Calculated properties

Calculations on the transition state of the gas-phase reaction MoO2Br2 + Si(OH)3(Si(OH)3) → MoO2(Si(OH)3)Br + SiBr(OH)3 (singlet path; second reactant: a molecular model of an oxygen vacancy, which is an Si-Si bond; surface modeled: silica) with ωB97X-V (remark: another of the model's groups binds in the highest saddle, which may lie too low) yield a Si-Br distance (forming bond) of 2.66 Å and a Si-Br Mayer bond order (forming bond) of 0.42.